{"formula": "lanthanum indium nitride La2InN", "sg": "Cmcm", "case": "(150) surface", "xc": "DFT (PBEsol)", "surface energy [J/m²]": 0.77}
{"formula": "orthorhombic Zr3N4", "case": "(302) surface", "xc": "r2SCAN+rVV10", "remark": "may be polar", "surface energy [J/m²]": 2.11}
{"formula": "perovskite SrOsO3", "sg": "Pnma", "case": "(001) surface", "xc": "r2SCAN meta-GGA", "surface energy [J/m²]": 1.25}
{"formula": "strontium gallium oxide SrGa4O7", "sg": "C2/c", "case": "(111) surface", "xc": "r2SCAN meta-GGA", "surface energy [J/m²]": 1.03}
{"formula": "Ho-Rh-In compound Ho4RhIn", "sg": "F-43m", "case": "(110) surface", "xc": "r2SCAN meta-GGA", "surface energy [J/m²]": 1.26}
{"formula": "scandium iron silicide Sc2FeSi2", "sg": "C2/m", "case": "(20-1) surface", "xc": "r2SCAN meta-GGA", "surface energy [J/m²]": 1.28}
{"formula": "BaGe6N8", "sg": "Imm2", "case": "(010) surface", "xc": "r2SCAN meta-GGA", "surface energy [J/m²]": 1.70}
{"formula": "Fe3Ir", "sg": "P4/mmm", "case": "(111) surface", "xc": "r2SCAN meta-GGA", "surface energy [J/m²]": 2.54}
{"formula": "beta-Si3N4", "case": "(11-20) surface", "xc": "r2SCAN meta-GGA", "surface energy [J/m²]": 2.16, "expt.": "Si3N4 (phase not stated): mean surface energy = 1.8 J/m² (powder, clean, not oxidised)"}
{"formula": "Li2BaGeTe4", "sg": "I-42m", "case": "(211) surface", "xc": "r2SCAN meta-GGA", "surface energy [J/m²]": 0.36}
{"formula": "alpha-SrAl2O4", "case": "(010) surface", "xc": "r2SCAN+rVV10", "surface energy [J/m²]": 1.62}
{"formula": "potassium sulfide K2S3", "sg": "Cmc2_1", "case": "(112) surface", "xc": "r2SCAN+rVV10", "surface energy [J/m²]": 0.35}